Simulation summary

Within rev-vdW-DF2, solid Na(C10H20O5)(hfac) (C10H20O5 has SMILES C1COCCOCCOCCOCCO1) (molecular crystal, space group P-1, 2 formula units per primitive cell, an ordered model of a disordered crystal) (remark: this method missed its lab check on differences between like compounds; this functional's sublimation energies depend on the pseudopotentials) is found to have an E_sub (no ZPE or thermal corrections) of 151.4 kJ mol⁻¹, a molar enthalpy of sublimation at T = 298 K of 144.9 kJ mol⁻¹, a ΔE (crystal → unrelaxed gas-phase molecules) of 162.7 kJ mol⁻¹ and a conformational energy change from the in-crystal to the relaxed gas-phase geometry of -11.3 kJ mol⁻¹.

The reaction MeOH → OMe* + H* (dissociative adsorption) on uncovered Ge(100)-p(2×2) with buckled surface dimers (1.28 nm² surface cell) was studied in transition-state theory on HSE06-D3(BJ)//r2SCAN+rVV10 (remark: r2SCAN+rVV10 missed its lab check on barriers), where its log10[k(300 °C)/s⁻¹], starting from the adsorbed state equals 4.8 and its log10[k(400 °C)/s⁻¹], starting from the adsorbed state equals 6.0.

Within LAK on r2SCAN geometries, As-substituted ZnO (P63mc, Zn-site dopant fraction 6.25%, dopant concentration 2.6×10²¹ cm⁻³) (periodic array of neutral dopants, undoped r2SCAN lattice, site symmetry m, no SOC) (remark: the same calculation in HSE06 missed its lab check) is found to have a calculated bandgap shift upon doping, measured between the host-like band edges of 0.494 eV.

Within DFT-r2SCAN, P-4m2 GaAlAs2 with 6.8×10²⁰ Cd atoms/cm³ occupying 6.25% of the Al positions (ordered alloy, neutral dopants in a periodic supercell, undoped r2SCAN lattice parameters, without SOC) (remark: not checked against measurements) is found to have a valence band maximum relative to the Fermi level in the undoped crystal with the same hole density and a uniform neutralising background of 0.185 eV.

Within r2SCAN+rVV10, the band of the rock of CH3 bonded to C (mixed with the motion of the slab's own bonds; skeletal bend at Mo bonded to three N and Si; the 5th highest in wavenumber of 5 such; one mode per cell) at the reacting site after the step Si-H* + Mo(NtBu)2(NMe2)2 → Si-Mo(NtBu)2(NMe2)* + HNMe2 on Si(100)-(2×1), with one H on each dimer atom (1.2 nm² cell) (remark: not checked against measurements; the product may have lower forms; less sure, as it couples to atoms that were held) is found to have an IR band intensity per simulation cell (electric field along the surface normal) of 0.3 km/mol.

Within r2SCAN+rVV10, the polar Pca2₁ phase of Hf0.25Zr0.75O2 with 12.5 cat.% Sc and compensating vacancies on 3.12% of O sites (σ = 0, Zr21Hf7Sc4O62 SQS (one configuration), homogeneous P reversal through Pbcm, O anions traversing the metal planes) (remark: not checked against measurements) is found to have a ferroelectric switching barrier of 171.1 meV per formula unit, an energy offset of the reversed-polarization state from the starting state, without dopant migration of 12.7 meV per formula unit and a c-axis spontaneous polarization, half the polarization change on switching of 73.4 μC cm⁻².

The band of the N-H stretch of weakly hydrogen-bonded NH bonded to two Si (2 modes per cell) at the reacting site before the step N-H* + SiHCl3 → N-SiHCl2* + HCl on β-Si3N4(0001) surface terminated with 6.0 NH2 and 6.0 NH per nm² (cell area 1.5 nm²) was studied in DFT-PBEsol (remark: not checked against measurements), where its IR band intensity per simulation cell (electric field along the surface normal) equals 37 km/mol.

Ru on the Zn site (Ru_Zn) in ordered Mg0.5Zn0.5O (space group Pmc2_1) (ordered compound, μ_i set to the pure elements) was studied in DFT-HSE06 (remark: a hybrid suits this metal reservoir poorly; not checked against measurements), where its ΔH_f (E_F = E_VBM + E_g/2) equals 3.21 eV, its favored charge state for the Fermi level at the gap center equals 2 e, its defect formation energy ΔH_D,q (q = +3, E_F = E_V) equals -1.04 eV, its defect formation energy ΔH_D,q (q = +2, E_F = E_V) equals -0.66 eV, its defect formation energy ΔH_D,q (q = +1, E_F = E_V) equals 1.29 eV and its defect formation energy ΔH_D,q (q = 0, E_F = E_V) equals 3.90 eV.